Within PBE, aluminum-site indium (In_Al) in MgAl (No. 166) (1 of 16 replaced) is found to have a lattice constant a of 3.080 Å, a lattice constant c of 14.49 Å, a mean distance from the doped site to its 12 nearest neighbours of 3.112 Å and a change in volume per atom of 1.591 %.